First-principles data

crystal & case & method & remark & result \\
\hline
SiH4 adsorbed on Si-terminated TaSi2(10-12) precovered with 11.8 Si per nm² & 1.53 nm² cell & RPBE//rev-vdW-DF2 & the same calculation in rev-vdW-DF2 missed its lab check on clean surfaces & adsorption energy (negative if bound) 0.22 eV \\
MoO$_{2}$Cl$_{2}$ on CO-precovered Mo(321) (7.2 CO/nm²) & lateral cell area: 1.11 nm² & optB88-vdW//rev-vdW-DF2 & the same calculation in rev-vdW-DF2 missed its lab check on clean surfaces; the layer rearranges into a higher form than its reference, and a lower one may exist; it may split as it lands & adsorption energy (negative if bound) -4.55 eV \\
Si$_{2}$Cl$_{6}$ on unpassivated In$_{0.5}$Ga$_{0.5}$As(110) & adsorbed without dissociation, 0.69/nm² & rev-vdW-DF2//r2SCAN+rVV10 & the same calculation in r2SCAN+rVV10 missed its lab check; the alloy is an ordered stand-in; at best metastable, as a reacted form is lower in r2SCAN+rVV10 & adsorption energy (negative if bound) -0.71 eV \\
BF3 adsorbed on hydroxylated monoclinic HfO2(001), with 7.6 bridging OH per nm² & coverage 0.95 per nm², intact & RPBE-D3//r2SCAN+rVV10 & not checked against measurements & adsorption energy (negative if bound) -1.23 eV \\
CO(ads) on Rh(100) & - & r2SCAN+rVV10//rev-vdW-DF2 & the same calculation in rev-vdW-DF2 missed its lab check & adsorption energy (negative if bound) -2.33 eV; formation energy (against CH4(g), H2O(g) and H2(g)) 0.74 eV \\
acetic acid adsorbed on bare monoclinic ZrO2(001) & adsorbed without dissociation, 0.93/nm² & rev-vdW-DF2//r2SCAN+rVV10 & the surface is metastable, as it has a lower form; a bond of the surface opens & adsorption energy (negative if bound) -2.36 eV \\
RhF$_{6}$ adsorbate on RhSi(011) in the MnP structure type (axis setting b < a < c), Si-terminated and precovered with 7.6 Cl atoms per nm² & lateral cell area: 1.58 nm² & r2SCAN+rVV10//rev-vdW-DF2 & the same calculation in rev-vdW-DF2 missed its lab check on clean surfaces; the layer rearranges into a higher form than its reference, and a lower one may exist; an adsorbed state may be short-lived; it may split as it lands & adsorption energy (negative if bound) -4.99 eV; change in adsorption energy from the clean surface (positive if weaker) 1.88 eV \\
acetylacetone (enol) adsorbed on bare amorphous Al2O3 & adsorbed without dissociation, 0.90/nm² & RPBE-D3//r2SCAN+rVV10 & not checked against measurements; one small patch, and a learned potential made the glass; at best metastable, as a reacted form is lower in r2SCAN+rVV10 & adsorption energy (negative if bound) -1.63 eV \\
CH3COOH adsorbed on clean TaC(100) & adsorbed without dissociation, 0.78/nm² & r2SCAN+rVV10 & this method missed its lab check & adsorption energy (negative if bound) -1.36 eV \\
atomic Cl adsorbed on Ni-terminated δ-Ni2Si(100) (axes b < a < c) precovered with 22.9 Ni per nm² & lateral cell area: 1.05 nm² & RPBE//rev-vdW-DF2 & the same calculation in rev-vdW-DF2 missed its lab check on clean surfaces & adsorption energy (negative if bound) -3.37 eV; change in adsorption energy from the clean surface (positive if weaker) -0.29 eV \\
CO/(2×2)-O/Pt(111) with a quarter monolayer of fcc-site O & adsorbed without dissociation, 0.94/nm² & rev-vdW-DF2 & not checked against measurements; at best metastable, as a reacted form is lower in r2SCAN+rVV10; a bond of the surface opens & adsorption energy (negative if bound) -1.72 eV \\
RuO4 adsorbed on bare hexagonal La2O3(0001) & coverage 0.83 per nm², intact & RPBE-D3//r2SCAN+rVV10 & not checked against measurements & adsorption energy (negative if bound) -0.69 eV \\
NO on the unpassivated (10$\bar{1}$0) face of wurtzite ZnO & adsorbed without dissociation, 0.75/nm² & HSE06-D3//r2SCAN+rVV10 & not checked against measurements & adsorption energy (negative if bound) -0.40 eV \\
SiHCl3 adsorbed on bare MgO(100) & coverage 0.71 per nm², intact & rev-vdW-DF2//r2SCAN+rVV10 & not checked against measurements; a bond of the surface opens & adsorption energy (negative if bound) -1.22 eV \\
RuCp2 adsorbed on Si(111), with one OH on each top Si atom & coverage 0.87 per nm², intact & ωB97M-V//r2SCAN+rVV10 & not checked against measurements; an idealized termination & adsorption energy (negative if bound) -0.63 eV \\
SiH3CH3 adsorbed on Si-terminated Mo3Si(110) precovered with 5.9 I per nm² & 1.35 nm² cell & r2SCAN+rVV10//rev-vdW-DF2 & the same calculation in rev-vdW-DF2 missed its lab check on clean surfaces & adsorption energy (negative if bound) -0.24 eV \\
atomic I adsorbed on Ru(0001) precovered with 2.9 CH2CHCH2 per nm² & 1.02 nm² cell & r2SCAN+rVV10//rev-vdW-DF2 & the same calculation in rev-vdW-DF2 missed its lab check on clean surfaces & adsorption energy (negative if bound) -3.89 eV; change in adsorption energy from the clean surface (positive if weaker) 0.01 eV \\
TaCl$_{5}$ on GaN(0001) with 75% of top Ga sites capped by OH and 25% by H$_{2}$O & adsorbed without dissociation, 0.95/nm² & RPBE-D3//r2SCAN+rVV10 & not checked against measurements; the slab has an unscreened polarization field; the surface is metastable, as it has a lower form; a bond of the surface opens & adsorption energy (negative if bound) -1.33 eV \\
SiF$_{4}$ adsorbed on Si$_{0.5}$Ge$_{0.5}$(100) with OH on the Si and H on the Ge of each dimer, on alternate sides of the row & adsorbed without dissociation, 0.82/nm² & HSE06-D3//r2SCAN+rVV10 & not checked against measurements; one random arrangement of the alloy & adsorption energy (negative if bound) -0.42 eV \\
MgCp2 adsorbed on bare cubic TaN(100), distorted & adsorbed without dissociation, 0.65/nm² & r2SCAN+rVV10 & this method missed its lab check; partly dissociated, with a bond stretched by over 18%; the thin slab distorts; the surface is metastable, as it has a lower form & adsorption energy (negative if bound) -2.05 eV \\
O-precovered Ir(211) (5.5 O per nm²) with adsorbed CO & lateral cell area: 1.09 nm² & rev-vdW-DF2 & this method missed its lab check on clean surfaces & adsorption energy (negative if bound) -1.98 eV; change in adsorption energy from the clean surface (positive if weaker) 0.48 eV \\
SiH$_{2}$Cl$_{2}$ adsorbed on the O-precovered (14.5 nm⁻²), Si-terminated (112) surface of tetragonal WSi$_{2}$ & lateral cell area: 1.24 nm² & RPBE//rev-vdW-DF2 & the same calculation in rev-vdW-DF2 missed its lab check on clean surfaces; the surface itself rearranges; it may split as it lands; the layer has a lower arrangement that the search missed; may include a further rebuilding of the surface & adsorption energy (negative if bound) 0.32 eV; change in adsorption energy from the clean surface (positive if weaker) 0.14 eV \\
Al(N(CH3)2)3 adsorbed on Al-terminated RuAl(100) precovered with 1.9 dmbd per nm² & 1.61 nm² cell, dmbd: 2,3-dimethylbutadiene & optB88-vdW//rev-vdW-DF2 & the same calculation in rev-vdW-DF2 missed its lab check on clean surfaces & adsorption energy (negative if bound) -0.96 eV \\
Si$_{2}$Cl$_{6}$ on unpassivated AlN(10$\bar{1}$0) & adsorbed without dissociation, 1.08/nm² & r2SCAN+rVV10 in VASP & not checked against measurements; at best metastable, as a reacted form is lower in r2SCAN+rVV10 & adsorption energy (negative if bound) -1.16 eV \\
SiH3(NMe2) adsorbed on bare tetragonal SrTiO3(001), SrO-ended & adsorbed without dissociation, 0.83/nm² & HSE06-D3//r2SCAN+rVV10 & not checked against measurements; the real surface's reconstruction is left out & adsorption energy (negative if bound) -2.42 eV \\
adsorbed CuCl on the aluminum-terminated (001) surface of θ-phase CuAl$_{2}$ already carrying 6.2 C$_{2}$H$_{5}$ per square nanometer & lateral cell area: 1.46 nm² & RPBE//rev-vdW-DF2 & the same calculation in rev-vdW-DF2 missed its lab check on clean surfaces; the surface itself rearranges; the layer has a lower arrangement that the search missed & adsorption energy (negative if bound) -1.45 eV \\
CH3 adsorbed on Si-terminated C54-TiSi2(111) precovered with 3.9 (Cp) per nm² & lateral cell area: 1.82 nm² & RPBE//rev-vdW-DF2 & the same calculation in rev-vdW-DF2 missed its lab check on clean surfaces; the layer has a lower arrangement that the search missed & adsorption energy (negative if bound) -1.40 eV \\
Co(EtCp)2 adsorbed on Si-terminated CoSi2(111) precovered with 16.1 Si per nm² & lateral cell area: 1.49 nm² & rev-vdW-DF2 & this method missed its lab check on clean surfaces & adsorption energy (negative if bound) -1.75 eV \\
MoCl$_{4}$/MoSi$_{2}$(110) (tetragonal phase, Mo/Si-terminated) & - & RPBE//rev-vdW-DF2 & the same calculation in rev-vdW-DF2 missed its lab check & adsorption energy (negative if bound) -3.08 eV; formation energy (against Mo(s), HCl(g) and H2(g)) -3.77 eV \\
OH adsorbed on H-terminated 4H-SiC(000$\bar{1}$), with one H on each top C atom & adsorbed without dissociation, 1.02/nm² & rev-vdW-DF2//r2SCAN+rVV10 & not checked against measurements; a bond of the surface opens & adsorption energy (negative if bound) -1.57 eV \\
Si$_{3}$H$_{8}$ adsorbed on Co/Si-terminated CoSi(100) precovered with 3.2 Me-amd per nm² & 1.56 nm² cell, Me-amd: N,N'-dimethylacetamidinate & rev-vdW-DF2 & this method missed its lab check on clean surfaces; it may split as it lands; the layer has a lower arrangement that the search missed & adsorption energy (negative if bound) -0.86 eV \\
AlBr$_{2}$I at Al-terminated ZrAl$_{3}$(110) (D0₂₃ phase) & - & RPBE//rev-vdW-DF2 & the same calculation in rev-vdW-DF2 missed its lab check & adsorption energy (negative if bound) -1.51 eV; formation energy (against Al(s), HBr(g), HI(g) and H2(g)) -4.35 eV \\